Simulation summary

crystal; system; method; remark; titanium 2p3/2 core-electron binding energy shift (ΔCEBE) from the same level in the substrate [eV]; ΔBE_initial(Ti 2p3/2) vs. substrate peak [eV]; relaxation contribution to the Ti 2p3/2 chemical shift with respect to the substrate peak [eV]
pristine C54 TiSi2(001); "surface Ti atom (bonded to 8 Si, and to Cl and Al of the adsorbate; 0.1 Å above the adsorbate-free surface's top heavy atom) beside intact adsorbed AlCl3, 0.64 nm⁻² coverage"; r²SCAN ΔSCF on r²SCAN+rVV10 geometries; "its lab check passed, but had no case like this; the thin slab distorts; the surface is metastable, as it has a lower form; at best metastable, as a reacted form is lower; a bond of the surface opens"; 0.85; 1.28; -0.43
bare (100) face of TiN; "surface Ti atom (bonded to 5 N, and to Cl of the adsorbate; 0.1 Å below the adsorbate-free surface's top heavy atom; one of 3 alike) beside intact adsorbed BCl3, 0.86 nm⁻² coverage"; r²SCAN ΔSCF on r²SCAN+rVV10 geometries; its lab check passed, but had no case like this; 0.05; 0.17; -0.12